Calculated properties

Calculations on a pair made of Mg substituting for Hf and Si substituting for Hf (Mg_Hf–Si_Hf) in HfO2 (hafnium oxide) in Pca2_1 (charge -3, spin 1/2, about C1 symmetry, nucleus: O with 3 Hf at 2.04 to 2.14 Å, 2.82 Å from the atom with the most spin) with PBEsol on HSE06 geometries (remark: the electron may be partly the host's own) yield a ¹⁷O isotropic hyperfine coupling constant of -21.3 MHz, a uniaxial hyperfine constant b of the oxygen-17 nucleus (A∥ = a + 2b) of -2.96 MHz, a ¹⁷O quadrupole coupling constant of 1.43 MHz and a N↑ − N↓ in the atom's Voronoi cell of 0.039 electrons. With HSE06, we obtain for a pair made of Hf substituting for Al and an O self-interstitial (Hf_Al–O_i) in α-Al2O3 in R-3c (charge +2, spin 1/2, about C1 symmetry, nucleus: O with 4 Al at 1.88 to 2.08 Å and 1 O at 2.16 Å, 2.16 Å from the atom with the most spin) a ¹⁷O isotropic hyperfine coupling constant of -40.4 MHz, a uniaxial hyperfine constant b of the oxygen-17 nucleus (A∥ = a + 2b) of -41.9 MHz, a ¹⁷O quadrupole coupling constant of -1.88 MHz, a quadrupole asymmetry parameter of 0.17, a N↑ − N↓ in the atom's Voronoi cell of 0.244 electrons and a s-projected spin magnetization within the atom's PAW sphere of 0.007 electrons. With r²SCAN on HSE06 geometries, we obtain for a pair made of C substituting for O and C substituting for O (C_O–C_O) in monoclinic ZrO2 in P2_1/c (charge +1, spin 1/2, on the O site with 3 Zr at a mean 2.09 Å and the O site with 3 Zr at a mean 2.09 Å, about C1 symmetry, nucleus: O with 4 Zr at 2.12 to 2.31 Å, 3.69 Å from the atom with the most spin) (remark: in a test radical the isotropic part was over 25% off the all-electron value) a ¹⁷O isotropic hyperfine coupling constant of -7.34 MHz and a uniaxial hyperfine constant b of the oxygen-17 nucleus (A∥ = a + 2b) of -2.07 MHz.